Computed values

Task: estimate the HSE06 result for Pb<sub>4</sub>ZrTi<sub>3</sub>O<sub>12</sub> (space group I4mm, No. 107).
Answer: net spin moment 0.00 Bohr magnetons per atom

Task: estimate the r²SCAN result for LiSc<sub>2</sub>Tc (space group Fm-3m, No. 225).
Answer: net spin moment 0.00 Bohr magnetons per atom

Q: What does r2SCAN+rVV10 give for Rb<sub>4</sub>NaBi<sub>2</sub> (space group R-3m, No. 166)?
A: The net spin moment is 0.00 Bohr magnetons per atom.

Task: estimate the r2SCAN+rVV10 result for BaCuAs (space group P6<sub>3</sub>/mmc, No. 194).
Answer: net spin moment 0.00 Bohr magnetons per atom

Q: What does r2SCAN+D4 give for Cd<sub>2</sub>At<sub>2</sub>IO<sub>9</sub>(IO<sub>3</sub>) (space group P2<sub>1</sub>, No. 4)?
A: The net spin moment is 0.00 Bohr magnetons per atom.

Task: estimate the r²SCAN result for Nb<sub>3</sub>PdAu (space group I4mm, No. 107).
Answer: net spin moment 0.00 Bohr magnetons per atom

Task: estimate the r2SCAN+rVV10 result for YSc<sub>2</sub>Se<sub>3</sub>I<sub>3</sub> (space group Pmmn, No. 59).
Answer: net spin moment 0.00 Bohr magnetons per atom

Q: What does PBEsol give for Ca<sub>2</sub>Rh<sub>3</sub>Ga (space group R-3m, No. 166)?
A: The net spin moment is 0.00 Bohr magnetons per atom.

Task: estimate the HSE06 result for MgZn<sub>3</sub>O<sub>4</sub> (space group P3m1, No. 156).
Answer: net spin moment 0.00 Bohr magnetons per atom

Q: What does r²SCAN give for GaAl (space group P6<sub>3</sub>/mmc, No. 194)?
A: The net spin moment is 0.00 Bohr magnetons per atom.

Q: What does r²SCAN give for NaAuSi (space group P-6m2)?
A: The net spin moment is 0.00 Bohr magnetons per atom.

Q: What does r2SCAN+rVV10 give for Tl<sub>2</sub>PdTeS (space group Pmc2<sub>1</sub>, No. 26)?
A: The net spin moment is 0.00 Bohr magnetons per atom.

Task: estimate the r²SCAN result for Sc<sub>3</sub>InO (space group Pm-3m, No. 221).
Answer: net spin moment 0.00 Bohr magnetons per atom

Q: What does r²SCAN give for ThGa<sub>2</sub> (space group I4<sub>1</sub>/amd, No. 141)?
A: The net spin moment is 0.00 Bohr magnetons per atom.

Q: What does optB86b-vdW give for NH<sub>3</sub>F<sub>8</sub> (space group R3m, No. 160)?
A: The net spin moment is 0.00 Bohr magnetons per atom.

Task: estimate the r2SCAN+rVV10 result for Li5Al6H2F2 (space group P-3m1).
Answer: net spin moment 0.00 Bohr magnetons per atom